Compound	Symmetry	Case	Functional	Result
Al1 Pt3	I4/mcm	neutral Pt on the Al site (Pt<sub>Al</sub>), 32-atom supercell	DFT-r2SCAN	average outward displacement of the defect's nearest neighbors 0.029 Å; largest displacement magnitude among host-lattice atoms 0.192 Å
ordered ZnS<sub>0.75</sub>Se<sub>0.25</sub>	Pmm2	-	TASK	calculated band-gap energy 3.4 eV